DFT results

compound & symmetry & functional & theoretical least direct gap [eV] & density [g/cm³] & energy above competing phases [meV/atom] \\
\hline
SrCo₄O₈ & No. 166 & HSE & 2.41 & 4.72 & 58 \\